AuGaGeSe4 in I-4 by PBE => heat of formation -0.32 eV/atom